Simulation summary

We ran HSE06 ΔSCF on r²SCAN geometries on amorphous In-Ga-Zn oxide (In:Ga:Zn = 3:1:2) (defect-free) (remark: such values missed their lab check; a learned potential made the glass) and found that its change in the mean binding-energy difference O 1s less In 3d (relative to crystalline In2O3, highest of 7 quenched samples) is 0.09 eV, its 1 × standard deviation of the change in the average binding-energy difference, O 1s minus In 3d, over 7 melt-quenched models is 0.06 eV, its change in the mean binding-energy difference O 1s less Zn 2p (relative to crystalline ZnO, mean over 7 quenched samples) is -0.36 eV, its change in the mean binding-energy difference O 1s less Zn 2p (relative to crystalline ZnO, lowest of 7 quenched samples) is -0.44 eV, its change in the mean binding-energy difference O 1s less Zn 2p (relative to crystalline ZnO, highest of 7 quenched samples) is -0.28 eV and its 1 × standard deviation of the change in the average binding-energy difference, O 1s minus Zn 2p, over 7 melt-quenched models is 0.05 eV.

We ran HSE06 ΔSCF on r²SCAN geometries on low-density non-crystalline InGaZnO<sub>4</sub> (mass density 5.24 g/cm³) (defect-free) (remark: such values missed their lab check; a learned potential made the glass) and found that its change in the mean binding-energy difference O 1s less In 3d (relative to crystalline In2O3, highest of 8 quenched samples) is 0.28 eV, its 1 × standard deviation of the change in the average binding-energy difference, O 1s minus In 3d, over 8 melt-quenched models is 0.11 eV, its change in the mean binding-energy difference O 1s less Zn 2p (relative to crystalline ZnO, mean over 8 quenched samples) is -0.28 eV, its change in the mean binding-energy difference O 1s less Zn 2p (relative to crystalline ZnO, lowest of 8 quenched samples) is -0.40 eV, its change in the mean binding-energy difference O 1s less Zn 2p (relative to crystalline ZnO, highest of 8 quenched samples) is -0.10 eV and its 1 × standard deviation of the change in the average binding-energy difference, O 1s minus Zn 2p, over 8 melt-quenched models is 0.1 eV.

When a-InGaZnO (In:Ga:Zn = 1:2:1) (defect-free, quenched sample 1) is calculated with LAK ΔSCF on r²SCAN geometries (remark: such values missed their lab check; a learned potential made the glass), the shift of the mean ΔBE (O 1s − In 3d) from its value in crystalline In<sub>2</sub>O<sub>3</sub> is 0.21 eV, the change in the site-averaged binding-energy spacing ΔE<sub>B</sub>(O 1s − Ga 2p) on going from crystalline β-Ga<sub>2</sub>O<sub>3</sub> to the sample is -0.16 eV and the shift of the mean ΔBE (O 1s − Zn 2p) from its value in crystalline ZnO is -0.20 eV.